First-principles data

Calculations on monoclinic CsAuICl [Cm, monoclinic] with GGA-PBEsol yield a formation enthalpy of -0.99 eV per atom.

With r²SCAN+D3(BJ)-ATM, we obtain for monoclinic KHI2 [C2/c, monoclinic] a formation enthalpy of -0.99 eV per atom.